DFT results

formula; symmetry; method; remark; net magnetic moment μ [Bohr magnetons per atom]
orthorhombic Pr4O4Se3; Amm2, orthorhombic; HSE06 hybrid DFT; 4f moments left out; 0.00
cubic NaLaFeH6; F-43m, cubic; r2SCAN meta-GGA; -; 0.00